Computed values

At the HSE06 (partly with r2SCAN force constants) + T-matrix and Boltzmann transport level, the I_Si defect in diamond cubic silicon (space group Fd-3m, No. 227) (charge +1, no free-carrier scattering, 1e20 defects/cm³, 300 K, relaxation-time approximation) (remark: the same calculation in r2SCAN missed its lab check on dopants that give free carriers; rough, as its electronic state depends on the k-points) shows a phonon frequency at 50% thermal conductivity accumulation of 1.5 THz and a mean free path below which phonons carry 50% of the heat of 540 nm.

At the PBEsol (partly with r2SCAN force constants) + T-matrix and Boltzmann transport level, the Cr_Si defect in beta-silicon nitride (space group P6_3/m, No. 176) (neutral, 2 unpaired electrons, 1e20 defects/cm³, 300 K, relaxation-time approximation) (remark: the same calculation in r2SCAN missed its lab check; leaves out scattering by the defect's spin or reorientation; this method makes the pure crystal's conductivity far too high) shows a phonon frequency at 50% thermal conductivity accumulation of 3.3 THz and a mean free path below which phonons carry 50% of the heat of 290 nm.

At the r2SCAN + T-matrix and Boltzmann transport level, the Na_Al defect in zinc-blende aluminum phosphide (charge -2, no free-carrier scattering, 1e20 defects/cm³, 300 K, relaxation-time approximation) (remark: this method missed its lab check on dopants that give free carriers; the defect's scattering is probably a little low) shows a phonon frequency at 50% thermal conductivity accumulation of 2.3 THz and a mean free path below which phonons carry 50% of the heat of 130 nm.

At the HSE06 (partly with r2SCAN force constants) + T-matrix and Boltzmann transport level, the Ce_C defect in diamond (carbon) (charge +2, no free-carrier scattering, 1e20 defects/cm³, 300 K, relaxation-time approximation) (remark: the same calculation in r2SCAN missed its lab check on dopants that give free carriers; from a small supercell, whose images affect the defect strongly) shows a phonon frequency at 50% thermal conductivity accumulation of 12 THz and a mean free path below which phonons carry 50% of the heat of 110 nm.

According to r2SCAN + T-matrix and Boltzmann transport, the Si_Al defect in alpha-alumina (space group R-3c, No. 167) (charge +1, no free-carrier scattering, 1e20 defects/cm³, 300 K, relaxation-time approximation) (remark: this method missed its lab check on dopants that give free carriers; the defect's scattering is probably a little low) has a phonon frequency at 50% thermal conductivity accumulation of 4.8 THz and a mean free path below which phonons carry 50% of the heat of 55 nm.

At the HSE06 (partly with r2SCAN force constants) + T-matrix and Boltzmann transport level, the O_i defect in 4H-silicon carbide (4H polytype, charge -2, no free-carrier scattering, 1e20 defects/cm³, 300 K, relaxation-time approximation) (remark: the same calculation in r2SCAN missed its lab check on dopants that give free carriers; the defect's scattering is probably a little low) shows a phonon frequency at 50% thermal conductivity accumulation of 3.8 THz and a mean free path below which phonons carry 50% of the heat of 940 nm.

At the r2SCAN + T-matrix and Boltzmann transport level, the Sb_Ga defect in indium gallium zinc oxide (space group R3m, No. 160) (ordered model, neutral, 1e20 defects/cm³, 300 K, relaxation-time approximation) (remark: this method missed its lab check; the real, disordered material conducts heat much less well; rough, as an atom is too loosely held to be harmonic) shows a phonon frequency at 50% thermal conductivity accumulation of 1.9 THz and a mean free path below which phonons carry 50% of the heat of 64 nm.

According to r2SCAN + T-matrix and Boltzmann transport, Ge on Sb's site in zinc-blende GaSb (space group F-43m) (charge -1, no free-carrier scattering, 1e20 defects/cm³, 300 K, relaxation-time approximation) (remark: this method missed its lab check on dopants that give free carriers; the defect's scattering is probably a little low) has a phonon frequency at 50% thermal conductivity accumulation of 1.1 THz and a mean free path below which phonons carry 50% of the heat of 590 nm.

According to PBEsol (partly with r2SCAN force constants) + T-matrix and Boltzmann transport, the Nb_Ga defect in hexagonal gallium nitride (charge +2, no free-carrier scattering, 1e20 defects/cm³, 300 K, relaxation-time approximation) (remark: the same calculation in r2SCAN missed its lab check on dopants that give free carriers; the defect's scattering is probably a little low; from a small supercell, whose images affect the defect strongly) has a phonon frequency at 50% thermal conductivity accumulation of 2.4 THz and a mean free path below which phonons carry 50% of the heat of 660 nm.

At the HSE06 (partly with r2SCAN force constants) + T-matrix and Boltzmann transport level, the Ca_In defect in c-indium oxide (C2-symmetric In site, charge -1, no free-carrier scattering, 1e20 defects/cm³, 300 K, relaxation-time approximation) (remark: the same calculation in r2SCAN missed its lab check on dopants that give free carriers; the defect's scattering is probably a little low) shows a phonon frequency at 50% thermal conductivity accumulation of 1.5 THz and a mean free path below which phonons carry 50% of the heat of 120 nm.

At the r2SCAN + T-matrix and Boltzmann transport level, the Cl_i defect in wurtzite aluminum nitride (space group P6_3mc, No. 186) (charge +1, no free-carrier scattering, 1e20 defects/cm³, 300 K, relaxation-time approximation) (remark: this method missed its lab check on dopants that give free carriers; the defect's scattering is probably a little low) shows a phonon frequency at 50% thermal conductivity accumulation of 2.9 THz and a mean free path below which phonons carry 50% of the heat of 550 nm.

According to HSE06 (partly with r2SCAN force constants) + T-matrix and Boltzmann transport, the H_As defect in zinc-blende aluminum arsenide (charge +2, H relaxed off the site, no free-carrier scattering, 1e20 defects/cm³, 300 K, relaxation-time approximation) (remark: the same calculation in r2SCAN missed its lab check on dopants that give free carriers; the defect's scattering is probably a little low) has a phonon frequency at 50% thermal conductivity accumulation of 1.4 THz and a mean free path below which phonons carry 50% of the heat of 310 nm.

According to r2SCAN + T-matrix and Boltzmann transport, the Al_Ga defect in monoclinic gallium oxide (tetrahedral Ga site, neutral, 1e20 defects/cm³, 300 K, relaxation-time approximation) (remark: this method missed its lab check) has a phonon frequency at 50% thermal conductivity accumulation of 2.2 THz and a mean free path below which phonons carry 50% of the heat of 86 nm.

According to r2SCAN + T-matrix and Boltzmann transport, the O_i defect in boron nitride (space group F-43m, No. 216) (neutral, 1e20 defects/cm³, 300 K, relaxation-time approximation) (remark: this method missed its lab check) has a phonon frequency at 50% thermal conductivity accumulation of 7.3 THz and a mean free path below which phonons carry 50% of the heat of 230 nm.

According to PBEsol (partly with r2SCAN force constants) + T-matrix and Boltzmann transport, the Ge_As defect in zinc-blende gallium arsenide (charge -1, no free-carrier scattering, 1e20 defects/cm³, 300 K, relaxation-time approximation) (remark: the same calculation in r2SCAN missed its lab check on dopants that give free carriers; the defect's scattering is probably a little low; the change in the bonds probably reaches beyond the atoms calculated) has a phonon frequency at 50% thermal conductivity accumulation of 1.6 THz and a mean free path below which phonons carry 50% of the heat of 240 nm.

According to PBEsol (partly with r2SCAN force constants) + T-matrix and Boltzmann transport, La on B's site in zinc-blende BP (space group F-43m) (neutral, La relaxed off the site, 1e20 defects/cm³, 300 K, relaxation-time approximation) (remark: the same calculation in r2SCAN missed its lab check; from a small supercell, whose images affect the defect strongly; the force constants are rough) has a phonon frequency at 50% thermal conductivity accumulation of 6.6 THz and a mean free path below which phonons carry 50% of the heat of 47 nm.

According to PBEsol (partly with r2SCAN force constants) + T-matrix and Boltzmann transport, the Li_i defect in periclase (magnesium oxide) (charge +1, no free-carrier scattering, 1e20 defects/cm³, 300 K, relaxation-time approximation) (remark: the same calculation in r2SCAN missed its lab check on dopants that give free carriers; the defect's scattering is probably a little low) has a phonon frequency at 50% thermal conductivity accumulation of 5.5 THz and a mean free path below which phonons carry 50% of the heat of 34 nm.

According to HSE06 (partly with r2SCAN force constants) + T-matrix and Boltzmann transport, a vacancy on Sn's site in rutile SnO2 (space group P42/mnm) (charge -4, no free-carrier scattering, 1e20 defects/cm³, 300 K, relaxation-time approximation) (remark: the same calculation in r2SCAN missed its lab check on dopants that give free carriers; the defect's scattering is probably a little low; the change in the bonds probably reaches beyond the atoms calculated; a lower structure may have been missed; this charge state may not be the stable one) has a phonon frequency at 50% thermal conductivity accumulation of 2.2 THz and a mean free path below which phonons carry 50% of the heat of 60 nm.

According to PBEsol (partly with r2SCAN force constants) + T-matrix and Boltzmann transport, Sb on As's site in cubic BAs (space group F-43m) (neutral, 1e20 defects/cm³, 300 K, relaxation-time approximation) (remark: the same calculation in r2SCAN missed its lab check) has a phonon frequency at 50% thermal conductivity accumulation of 4.4 THz and a mean free path below which phonons carry 50% of the heat of 220 nm.

According to r2SCAN + T-matrix and Boltzmann transport, the P_O defect in monoclinic hafnium oxide (threefold O site, charge +5, P relaxed off the site, like an interstitial beside a vacancy, no free-carrier scattering, 1e20 defects/cm³, 300 K, relaxation-time approximation) (remark: this method missed its lab check on dopants that give free carriers; the defect's scattering is probably a little low; the host's anharmonic force constants fit less well than usual) has a phonon frequency at 50% thermal conductivity accumulation of 2.0 THz and a mean free path below which phonons carry 50% of the heat of 34 nm.

According to r2SCAN + T-matrix and Boltzmann transport, Cr on Be's site in wurtzite BeO (space group P63mc) (charge -1, 5 unpaired electrons, no free-carrier scattering, 1e20 defects/cm³, 300 K, relaxation-time approximation) (remark: this method missed its lab check on dopants that give free carriers; the defect's scattering is probably a little low; leaves out scattering by the defect's spin or reorientation) has a phonon frequency at 50% thermal conductivity accumulation of 9.4 THz and a mean free path below which phonons carry 50% of the heat of 41 nm.

According to PBEsol (partly with r2SCAN force constants) + T-matrix and Boltzmann transport, the P_N defect in wurtzite indium nitride (space group P6_3mc, No. 186) (neutral, 1e20 defects/cm³, 300 K, relaxation-time approximation) (remark: the same calculation in r2SCAN missed its lab check; the host's gap nearly or wholly closes in this functional) has a phonon frequency at 50% thermal conductivity accumulation of 1.9 THz and a mean free path below which phonons carry 50% of the heat of 210 nm.